Calculated properties

r2SCAN run on CuPt3Al8 (space group Pm-3m) finished: density of electronic states g(E) within roughly 0.4 eV on either side of the Fermi level = 0.362 states/eV per atom